Simulation summary

Formula, Case, Method, Remark, Initial-state Ga 1s core-level shift (CLS) from the mean Ga binding energy in the defect-free film [eV], "Ga 1s BE shift (initial state only, same atom, defective minus pristine) [eV]"
a-In–Ga–Zn–O with cation ratio In:Ga:Zn = 2:3:1, "Ga atom (bonded to 4 O; to 5 O without the defect; 3.16 Å from the defect) at an O vacancy with one H 2.9 Å away (charge -1; as H on metal; the missing O was bonded to 2 In and 2 Ga; the metals nearest to the vacant site are Zn at 0.9 Å, In at 2.2 Å, In at 2.4 Å, Ga at 2.6 Å and Zn at 3.4 Å)", r²SCAN, "not checked against measurements; a learned potential made the glass; metals trap two of the electrons, and in HSE06 such forms are almost never as stable as charge +1; without the cell's charged background, about 0.2 eV higher per unit of positive charge; with the core hole its sign may differ", 0.22, 0.19
amorphous In-Ga oxide (In:Ga = 1:5), "Ga atom (bonded to 4 O; 3.92 Å from the defect) at an O vacancy holding one H (charge +1; as H on metal; the missing O was bonded to 3 Ga; nearest metals Ga at 1.9 Å, Ga at 2.2 Å, Ga at 2.5 Å, Ga at 3.4 Å and Ga at 3.4 Å)", r²SCAN, "not checked against measurements; a learned potential made the glass; includes a lasting rearrangement of the glass; without the cell's charged background, about 0.2 eV higher per unit of positive charge; with the core hole its sign may differ", -0.19, 0.06
non-crystalline Ga2O3, "Ga atom (bonded to 5 O; 3.70 Å from the defect) at an O vacancy holding one H (charge +1; as H on metal; the missing O was bonded to 3 Ga; nearest metals Ga at 1.9 Å, Ga at 2.2 Å, Ga at 2.6 Å, Ga at 2.7 Å and Ga at 2.9 Å)", r²SCAN, "not checked against measurements; a learned potential made the glass; without the cell's charged background, about 0.2 eV higher per unit of positive charge; with the core hole its sign may differ", 0.02, -0.02
non-crystalline In-Ga oxide of metal composition In:Ga = 1:2, "Ga atom (bonded to 4 O; 2.81 Å from the defect) at an O vacancy (charge +2; the missing O was bonded to 2 In and 1 Ga; nearest metals In at 2.2 Å, In at 2.3 Å, Ga at 2.8 Å, Ga at 3.3 Å and Ga at 3.5 Å)", r²SCAN, "not checked against measurements; a learned potential made the glass; includes a lasting rearrangement of the glass; without the cell's charged background, about 0.2 eV higher per unit of positive charge; with the core hole its sign may differ", -0.09, 0.28
non-crystalline In-Ga oxide of metal composition In:Ga = 3:1, "Ga atom (bonded to 5 O; 3.61 Å from the defect) at an O vacancy (charge +2; the missing O was bonded to 3 In; nearest metals In at 2.4 Å, In at 2.6 Å, In at 2.8 Å, In at 2.8 Å and Ga at 2.9 Å)", r²SCAN, "not checked against measurements; a learned potential made the glass; without the cell's charged background, about 0.2 eV higher per unit of positive charge; with the core hole its sign may differ", 0.09, 0.02
non-crystalline Ga-Zn oxide of metal composition Ga:Zn = 2:1, "Ga atom (bonded to 5 O; 3.97 Å from the defect) at an O vacancy holding two H (charge 0; as two H on metals; the missing O was bonded to 2 Ga and 1 Zn; nearest metals Ga at 1.7 Å, Ga at 1.9 Å, Zn at 2.0 Å, Zn at 3.0 Å and Ga at 3.1 Å)", r²SCAN, not checked against measurements; a learned potential made the glass; with the core hole its sign may differ, -0.09, -0.06
amorphous Ga-Zn oxide (Ga:Zn = 5:1), "Ga atom (bonded to 4 O; 2.92 Å from the defect) at interstitial H (charge -1; as H on metal; nearest metals Ga at 1.6 Å, Ga at 2.3 Å, Ga at 2.8 Å, Ga at 2.9 Å and Zn at 3.0 Å)", r²SCAN, "not checked against measurements; a learned potential made the glass; usually not the lowest form at this charge; without the cell's charged background, about 0.2 eV higher per unit of positive charge; with the core hole its sign may differ", -0.01, -0.15
a-In–Ga–Zn–O with cation ratio In:Ga:Zn = 1:2:1, "Ga atom (bonded to 5 O; 2.56 Å from the defect) at an O vacancy (charge 0; the missing O was bonded to 1 In and 3 Ga; nearest metals Ga at 1.4 Å, In at 2.0 Å, Ga at 2.3 Å, Ga at 2.6 Å and Ga at 3.5 Å)", r²SCAN, not checked against measurements; a learned potential made the glass; with the core hole its sign may differ, 0.46, 0.19